| crystal | space group | system | functional | cell volume per atom [Å^3/atom] |
|---|---|---|---|---|
| Sn2Si3GeP8 | Pm | - | PET-MAD-S 1.6 (machine-learned potential) | 22.7 |
| Zr2Pb4Sb2O13 | Imm2, orthorhombic | -3.6% [100] uniaxial strain | r2SCAN meta-GGA | 14.3 |
| Al2In2As3P | Fmm2, orthorhombic | - | r2SCAN meta-GGA | 24.8 |
| TaWNi6 | P-6m2 | - | r2SCAN meta-GGA | 11.8 |
| VNb2TaN4 | R3m, rhombohedral | - | SCAN | 10.4 |
| Al2TaTi | Pmmm, orthorhombic | under 1.5 GPa | SevenNet-0 (machine-learned potential) | 16.3 |
| La4O4SSe | P2/m, monoclinic | - | RPBE | 21.0 |
| TiGeO4 | P63mc | - | MACE-MPA-0+D3(BJ) (machine-learned potential) | 22.9 |
| Ti8LiO13 | R-3, rhombohedral | under 2 GPa | GFN1-xTB (tight binding) | 9.3 |
| Ni2PtFe | Pmma, orthorhombic | +2.4% [100] uniaxial strain | PET-OMat-S (machine-learned potential) | 12.5 |
| Mn4IrCo6Si6 | Im-3m | - | DFT (PBE) | 12.2 |
| SnTiPb2O6 | Pmm2, orthorhombic | - | SevenNet-0 (machine-learned potential) | 13.8 |
| AlGaInAs3 | P3m1, trigonal | - | DFT (PBEsol) | 24.6 |
| NiC3P4 | I-42m, tetragonal | under 4 GPa | rev-vdW-DF2 | 11.2 |
| YScAlN3 | C2/m | at 6 GPa | DFT (PBE) | 11.4 |
| Cr3Li2SbO8 | R-3m, rhombohedral | - | PBE+U | 11.1 |